Simulation summary

When the reaction Rh(C2H4)2(acac)* → Rh(C2H4)(acac)* + C2H4* on Rh(211) precovered with 5.6 CH3 per nm² (1.78 nm² cell, acac: acetylacetonate) is calculated with harmonic transition-state theory on optB88-vdW//rev-vdW-DF2 (remark: the same calculation in rev-vdW-DF2 missed its lab check on clean surfaces' barriers; DFT didn't follow the whole path; may be too fast, as any rise to the separated fragments isn't counted), the log10(k_1/s⁻¹), forward step, T = 200 °C is 9.8, the log10(k_1/s⁻¹), forward step, T = 300 °C is 10.4, the log10(k_1/s⁻¹), forward step, T = 400 °C is 10.8 and the common logarithm of the reaction probability per surface collision from the gas phase at 300 °C, layer blocking not included is -0.9.
When the reaction CH3C(CH2)CH3* → CH3C(CH2)CH2* + H* on Al/Cu-terminated η2-CuAl(001) (axes b < c < a) is calculated with harmonic transition-state theory on rev-vdW-DF2 (remark: this method missed its lab check on barriers), the log10(k_1/s⁻¹), forward step, T = 200 °C is 2.0, the log10(k_1/s⁻¹), forward step, T = 300 °C is 4.1, the log10(k_1/s⁻¹), forward step, T = 400 °C is 5.6, the log₁₀(k_−1/s⁻¹), reverse step, per site with θ = 1 for each reacting adsorbate, T = 300 °C is 2.6 and the log10 of the reactive sticking probability at 300 °C is -3.9.
When the surface reaction RhCl3(ads) → RhCl2(ads) + Cl(ads) on Al/Rh-terminated RhAl(110) initially covered with CH3 at 7.9 per nm² (slab cell with a surface area of 1.01 nm²) is calculated with harmonic transition-state theory on optB88-vdW//rev-vdW-DF2 (remark: the same calculation in rev-vdW-DF2 missed its lab check on clean surfaces' barriers; an adsorbed state may be short-lived; may be too fast, as any rise to the separated fragments isn't counted), the log10(k_1/s⁻¹), forward step, T = 200 °C is 8.7, the log10(k_1/s⁻¹), forward step, T = 300 °C is 9.4 and the log10(k_1/s⁻¹), forward step, T = 400 °C is 9.9.
When the reaction Cu(hfac)(cod)* → Cu(CF3C(O)CC(CF3)O)(cod)* + H* on Al/Cu-terminated θ-CuAl2(101) (cod: 1,5-cyclooctadiene, hfac: hexafluoroacetylacetonate) is calculated with harmonic transition-state theory on rev-vdW-DF2 (remark: this method missed its lab check on barriers; the surface itself rearranges; the barrier may be too low, as DFT didn't follow the whole path; a much lower path may exist; it probably has a faster way to split), the log10(k_1/s⁻¹), forward step, T = 200 °C is -4.9, the log10(k_1/s⁻¹), forward step, T = 300 °C is -1.6, the log10(k_1/s⁻¹), forward step, T = 400 °C is 0.8, the log₁₀(k_−1/s⁻¹), reverse step, per site with θ = 1 for each reacting adsorbate, T = 300 °C is 3.4 and the log10 of the reactive sticking probability at 300 °C is -0.1.
We ran harmonic transition-state theory on rev-vdW-DF2 on CH3CH2CHC* → CH3CHCHC* + H* on the Mo/Si-terminated (110) surface of tetragonal MoSi2 (remark: this method missed its lab check on barriers) and found that its log10(k_1/s⁻¹), forward step, T = 200 °C is 7.2, its log10(k_1/s⁻¹), forward step, T = 300 °C is 8.1, its log10(k_1/s⁻¹), forward step, T = 400 °C is 8.8 and its log₁₀(k_−1/s⁻¹), reverse step, per site with θ = 1 for each reacting adsorbate, T = 300 °C is 7.1.
We ran harmonic transition-state theory on r²SCAN+rVV10//rev-vdW-DF2 on the reaction Ru(C6H6)(tmm)* → Ru(CH2C(CH)CH2)(C6H6)* + H* on Ru(0001) precovered with 10.1 O per nm² (1.59 nm² cell, tmm: trimethylenemethane) (remark: the same calculation in rev-vdW-DF2 missed its lab check on clean surfaces' barriers; may be too fast, as any rise to the separated fragments isn't counted) and found that its log10(k_1/s⁻¹), forward step, T = 200 °C is 2.6, its log10(k_1/s⁻¹), forward step, T = 300 °C is 4.5 and its log10(k_1/s⁻¹), forward step, T = 400 °C is 5.8.
We ran harmonic transition-state theory on rev-vdW-DF2 on adsorbed PF decomposing to F* and P* on Ni/Si-terminated NiSi(010) in the b < a < c setting (remark: this method missed its lab check on barriers) and found that its log10(k_1/s⁻¹), forward step, T = 200 °C is 5.6, its log10(k_1/s⁻¹), forward step, T = 300 °C is 6.9, its log10(k_1/s⁻¹), forward step, T = 400 °C is 7.8 and its log₁₀(k_−1/s⁻¹), reverse step, per site with θ = 1 for each reacting adsorbate, T = 300 °C is -4.9.
We ran harmonic transition-state theory on rev-vdW-DF2 on the reaction Co(Me-amd)2* → Co(CH3NC(CH3)NCH2)(Me-amd)* + H* on Co/Si-terminated CoSi(100) precovered with 20.5 Co per nm² (1.56 nm² cell, Me-amd: N,N'-dimethylacetamidinate) (remark: this method missed its lab check on clean surfaces' barriers; may be too fast, as any rise to the separated fragments isn't counted) and found that its log10(k_1/s⁻¹), forward step, T = 200 °C is 5.4, its log10(k_1/s⁻¹), forward step, T = 300 °C is 6.6, its log10(k_1/s⁻¹), forward step, T = 400 °C is 7.5 and its log10 of the reactive sticking probability at 300 °C is 0.0.
We ran harmonic transition-state theory on RPBE//rev-vdW-DF2 on surface reaction CH2CH* → CH2* + CH* over Al-terminated D0_23-ZrAl3(110) and found that its log10(k_1/s⁻¹), forward step, T = 200 °C is -1.3, its log10(k_1/s⁻¹), forward step, T = 300 °C is 1.1, its log10(k_1/s⁻¹), forward step, T = 400 °C is 2.9 and its log₁₀(k_−1/s⁻¹), reverse step, per site with θ = 1 for each reacting adsorbate, T = 300 °C is -2.3.
We ran harmonic transition-state theory on rev-vdW-DF2 on the reaction AlH3(N(CH3)3)* → AlH2(N(CH3)3)* + H* on Al-terminated RuAl(100) precovered with 7.4 CO per nm² (slab cell with a surface area of 1.07 nm²) (remark: this method missed its lab check on clean surfaces' barriers; may be too fast, as any rise to the separated fragments isn't counted) and found that its log10(k_1/s⁻¹), forward step, T = 200 °C is 2.1, its log10(k_1/s⁻¹), forward step, T = 300 °C is 4.1, its log10(k_1/s⁻¹), forward step, T = 400 °C is 5.6 and its common logarithm of the reaction probability per surface collision from the gas phase at 300 °C, layer blocking not included is 0.0.
We ran harmonic transition-state theory on optB88-vdW//rev-vdW-DF2 on the reaction MoH2(cyclo[CCHCHCHCH])(Cp)* → MoH2(Cp)* + cyclo[CCHCHCHCH]* on Mo(111) (remark: the same calculation in rev-vdW-DF2 missed its lab check on barriers; an adsorbate's ring lies on the surface, and has nearly left its metal) and found that its log10(k_1/s⁻¹), forward step, T = 200 °C is 7.7, its log10(k_1/s⁻¹), forward step, T = 300 °C is 8.6 and its log10(k_1/s⁻¹), forward step, T = 400 °C is 9.3.
We ran harmonic transition-state theory on RPBE//rev-vdW-DF2 on the reaction AlH3(N(CH3)3)* → AlH3* + N(CH3)3* on Al/Ni-terminated NiAl(110) precovered with 1.2 iPr-amd per nm² (1.64 nm² cell, iPr-amd: N,N'-diisopropylacetamidinate) (remark: only an estimate, as no saddle converged; may be too fast, as any rise to the separated fragments isn't counted) and found that its log10(k_1/s⁻¹), forward step, T = 200 °C is 8.5, its log10(k_1/s⁻¹), forward step, T = 300 °C is 9.5, its log10(k_1/s⁻¹), forward step, T = 400 °C is 10.2 and its common logarithm of the reaction probability per surface collision from the gas phase at 300 °C, layer blocking not included is -6.2.